DFT results

r2SCAN on r2SCAN+rVV10 geometries gives a C atom (in C6H18HfN3; bonded to 3 H and N; one of 6 alike) of the adsorbed product of the step Hf(NMe2)4 → Hf(NMe2)3* + NMe2* on 0.25 ML O(hcp)/Ru(0001)-(2×2) (at a coverage of 0.99/nm²) (remark: the product may have lower forms) a ground-state partial charge on C from Bader analysis of 0.33 e, a Bader charge on core-ionised C, counting the hole's positive charge of -0.76 e, a screening electrons gained by the adsorbate with the core hole (Bader count, which overstates charge transfer) of 0.52 and a difference between the highest and lowest initial-state C 1s shifts of like atoms of 0.21 eV.